DFT results

| crystal | symmetry | case | functional | result |
|---|---|---|---|---|
| Sc6SiS5 | C2/m | - | r²SCAN | incompressibility 98 GPa |
| ZnSnBiSb | R3m | - | r2SCAN+rVV10 | magnetic moment 0.00 μ_B/atom |
| Sr3Ir | Cmcm | - | G0W0@r2SCAN | inelastic lifetime τ of 2 eV electrons in the G0W0 approximation 3.8 fs; λ_IMFP of electrons at an energy of 2 eV (G0W0) 1.0 nm; λ_IMFP of electrons at an energy of 5 eV (G0W0) 0.3 nm; G0W0 hole lifetime at 2 eV 5.0 fs; inelastic scattering length of holes at 2 eV in the G0W0 approximation 0.5 nm |
| AgMgGaTe3 | C222_1 | temperature: 300 | r2SCAN+rVV10 | lattice thermal conductivity κL in the c direction at room temperature from the phonon BTE with the r2SCAN functional 1.94 W/m-K |